DFT results

Task: estimate the PBEsol+U result for WTiO5 (space group Amm2, No. 38) (biaxial ε∥ = +2.4%, (010) plane).
Answer: average volume per atom 13.4 Å³ per atom

Q: What does MACE-MPA-0 (machine-learned potential) give for GdNi3B (space group Pm-3m)?
A: The arithmetic mean of the Voigt and Reuss shear moduli is 22.49 GPa, the Young's modulus (Voigt–Reuss–Hill average) is 63.86 GPa, the elastic constant C11 is 240.3 GPa, the elastic constant C12 is 77.83 GPa, the elastic constant C44 is 5.70 GPa and the Poisson's ratio (Hill) is 0.419.